DFT results

| Crystal | System | Theory | Remark | Atoms-in-molecules (AIM) charge on the kicked Si before the impulse [e] | Mean Bader charge on the bonded Ge neighbors before the kick [e] | Mean Bader charge on the bonded Si neighbors before the kick [e] |
|---|---|---|---|---|---|---|
| Si₀.₅Ge₀.₅(100) with OH on each dimer's Si and H on its Ge, alternating sides along the row | recoil ejection of Si(OH) from the surface, outward normal recoil direction for the entire Si(OH) unit, held by 2 Si-Si and 1 Si-Ge bonds to the surface, Si 2.18 Å below the uppermost atom, 1.22 nm² slab at 0 K | r²SCAN | Bader's method divides the host's own bonds unreliably | 0.92 | 0.08 | 0.20 |